a-InZnO (In:Zn = 5:1), O atom (bonded to 4 In at 2.07 to 2.22 Å), pristine, quenched model 7
functional: HSE06 on r²SCAN geometries
remark: such values missed their lab check; a learned potential made the glass; the sign means little, as η is near 1
C_Q(¹⁷O): -2.59 MHz

F elimination from adsorbed SiF$_{3}$ to adsorbed SiF$_{2}$ on Si-terminated ZrSi$_{2}$(021) (lattice axes c < a < b)
functional: r²SCAN+rVV10//rev-vdW-DF2
remark: the same calculation in rev-vdW-DF2 missed its lab check; the barrier may be too low, as DFT didn't follow the whole path
activation energy from the adsorbed reactant: 1.27 eV

slab model of the tetragonal HfO$_{2}$ (101) surface (P42/nmc, free-standing, 6 cation layers), indexed on a 3.6 × 3.6 × 5.2 Å cell, with 2 H2O taken up on each face, doped with 1 Si for Hf per 45 Å² cell, dopants in the second cation layer at the face with the lower vacuum level before doping
functional: r²SCAN+rVV10
remark: not checked against measurements
average effective coordination number of Si: 4.0
average Si–ligand distance in the first coordination shell: 1.676 Å
mean Si Bader charge: 3.21 e
average change in the vectors between bonded atoms far from any dopant: 0.13 Å

MgO (Fm-3m), B on Mg's site next to interstitial H, charge +1, spin 1/2, about Cs symmetry, nucleus: O with 1 B at 1.47 Å and 4 Mg at 2.12 to 2.24 Å, 1.47 Å from the atom with the most spin
functional: HSE
remark: this charge is never the stable one
p-orbital spin population in the atom's PAW sphere: 0.019 electrons

bulk BAs (F-43m) in which 1.56% of the arsenic sites are occupied by selenium (impurity density 5.7×10²⁰ cm⁻³), periodically repeated neutral dopants, lattice constants fixed at the undoped r2SCAN values, no SOC
functional: LAK on r²SCAN geometries
remark: the same calculation in HSE06 missed its lab check
optical effective mass m*$_{opt}$ from rigidly filling the undoped host's conduction band with as many electrons: 0.335 mₑ
bare plasma frequency ω$_{p}$ of the pristine host under rigid-band n-type doping to the same carrier density: 1.53 eV

reaction of [TiO(H$_{2}$O)$_{5}$]²⁺ with C$_{6}$H$_{6}$O$_{3}$ in water to give [Ti(C$_{6}$H$_{5}$O$_{3}$)(OH)(H$_{2}$O)$_{3}$]²⁺ and 2 H$_{2}$O, ligand, in any protonation state: maltolate
functional: DLPNO-CCSD(T)/CBS//B3LYP-D4 plus ωB97M-V/SMD solvation with no outer waters
remark: not checked against measurements, and ωB97M-V/SMD's mean absolute error on binding constants is 9.3 log units
log10(K$_{eq}$) at T = 25 °C: -4.2

a-InGaO (In:Ga = 1:2), O atom (bonded to 3 Ga at 1.82 to 2.01 Å), pristine, quenched model 5
functional: r²SCAN
remark: such values missed their lab check; a learned potential made the glass
C_Q(¹⁷O): 4.49 MHz
asymmetry parameter η of the electric field gradient tensor: 0.52

one Xe atom on free-standing graphene with a 16-atom hole (four rings, fused as in pyrene) whose 10 rim atoms are replaced by O
functional: RPBE-D3(0) on r²SCAN+rVV10 geometries
remark: r2SCAN+rVV10 missed its lab check on the few such cases measured
physical adsorption energy (negative = energetically favorable): -0.150 eV